DFT results

ωB97M-V//r2SCAN+rVV10 predicts that the reaction O-[C3H9Si]* + Zr(NMe2)4 → O-Zr(NMe2)3* + [C3H9Si]NMe2 (Zr(NMe2)4 = tetrakis(dimethylamido)zirconium) at a full inhibitor layer of (dimethylamino)trimethylsilane (bound by SiMe3(NMe2) + H* → SiC3H9* + C2H7N; 2.8 per nm²) on non-crystalline SiO2 with 4.1 surface OH groups per square nanometer (1.45 nm² cell) (remark: not checked against measurements; one patch of a glass that a learned potential made; the slab has a lower form) has a transition-state energy (relative to the separated reactants) of 1.29 eV, an activation barrier (from the adsorbed state) of 2.17 eV, a reaction energy (from the separated reactants to the adsorbed products) of -0.17 eV and a reaction energy (from the separated reactants to the separated products) of -0.66 eV.